With PBEsol, we obtain for Cd substituting for Cu (site 1 of 2) in kesterite Cu2ZnGeS4 (space group I-4) (1 in 8) a substitution energy of 0.8 eV. Calculations on S substituting for N in Ti3FeN (space group Cmcm) (1 in 6) with PBEsol yield a substitution energy of 1.8 eV. With HSE06, we obtain for Fe substituting for Co (site 1 of 4) in Co4Si5 (space group P21/m) (1 in 16) a substitution energy of 1.4 eV. Calculations on Nb-site vanadium in Na₂NbF₆ (space group P4₂/mnm) (1 in 4) with PBEsol (remark: doubtful) yield a substitution energy of -1.1 eV. With HSE06, we obtain for O-site P (P_O) (next to 3 Ga and 1 Ni) in inverse spinel nickel gallium oxide (space group Imma) (1 in 16) (remark: not the ground state; doubtful: it includes the strain energy of another functional's geometry) a substitution energy of 6.4 eV. With LDA, we obtain for Si-site P (P_Si) in Ga₂SiTe (space group I4̄2d) (1 in 8) (remark: doubtful: it includes the strain energy of another functional's geometry) a substitution energy of -0.2 eV. Calculations on Si-site Ge (Ge_Si) in Ca₂Pd₃Si (space group R3̄m) (1 in 4) with r2SCAN+rVV10 yield a substitution energy of 0.1 eV. With PET-OMat-S+D3(BJ) (machine-learned potential), we obtain for W-site Mg (Mg_W) in 2H-tungsten disulphide (1 in 8) a substitution energy of 2.8 eV.